DFT results

Calculations on a freestanding sheet of WTaTe4 with MS2 yield an electron work function of 5.05 eV.
Calculations on a freestanding sheet of W3NbSe8 with RPBE yield an electron work function of 5.15 eV.
Calculations on a freestanding sheet of MoTiSeTe3 (lattice parameters set to WMoSeTe3 values) with GGA-PBEsol (remark: doubtful) yield an electron work function of 5.06 eV.
Calculations on a freestanding sheet of NiCoBr4 with DFT-LDA yield an electron work function of 5.72 eV.
Calculations on a sheet of WS2 with rev-vdW-DF2 (remark: doubtful) yield an electron work function of 5.81 eV.
With GGA-PBE, we obtain for a sheet of NbWS2Se2 (-1% uniaxial strain along a shortest lattice vector) (remark: doubtful) an electron work function of 5.33 eV.
With DFT-LDA, we obtain for a freestanding sheet of Mo2SeTe3 (remark: doubtful) an electron work function of 4.65 eV.
With SCAN, we obtain for a freestanding sheet of HfWTe4 (under an in-plane biaxial strain of +0.5%) an electron work function of 5.23 eV.
Calculations on a freestanding sheet of SnZrSe4 (under an in-plane biaxial strain of -2.4%) with RPBE yield an electron work function of 5.66 eV.
With GGA-PBE, we obtain for a freestanding sheet of ReWS4 an electron work function of 4.33 eV.
Calculations on a freestanding sheet of niobium diselenide (in-plane uniaxial ε = -2.4%, ⊥ shortest lattice translation) with GGA-PBEsol yield an electron work function of 5.54 eV.
Calculations on a freestanding sheet of CoMnSSe with GGA-PBEsol (remark: doubtful) yield an electron work function of 4.47 eV.
With GGA-PBEsol, we obtain for a freestanding sheet of MoTaSe4 an electron work function of 5.47 eV.
With r²SCAN, we obtain for a freestanding sheet of vanadium diselenide an electron work function of 5.15 eV.
With r2SCAN+rVV10, we obtain for a freestanding sheet of TaTeSe an electron work function of 5.21 eV.
Calculations on a sheet of Ta3CrSe8 with GGA-PBEsol yield an electron work function of 4.70 eV.
With BLYP, we obtain for a freestanding sheet of VHf2Se6 an electron work function of 5.29 eV.
With GGA-PBEsol, we obtain for a freestanding sheet of Sn3HfSe8 (under an in-plane biaxial strain of +1%) an electron work function of 5.87 eV.
Calculations on a freestanding sheet of vanadium(III) chloride (under an in-plane biaxial strain of +1.5%) with GGA-PBEsol yield an electron work function of 5.72 eV.
With GGA-PBE, we obtain for a freestanding sheet of ReMoTe4 an electron work function of 4.40 eV.
With HSEsol, we obtain for a sheet of WTiSe4 (remark: doubtful: this k-mesh is coarse for a metal) an electron work function of 5.90 eV.
Calculations on a sheet of WReSe4 with r²SCAN yield an electron work function of 4.87 eV.
Calculations on a freestanding sheet of VTiO4 (in-plane uniaxial ε = +0.75%, ⊥ shortest lattice translation) with GGA-PBE yield an electron work function of 6.29 eV.
With r2SCAN+rVV10, we obtain for a sheet of TiMoTe4 (+2% uniaxial strain along a shortest lattice vector) (remark: doubtful) an electron work function of 5.18 eV.